Calculated properties

When rhombohedral Ga7P4Sb3 (R3m, no. 160) is calculated with PBEsol, the bulk modulus B is 65 GPa.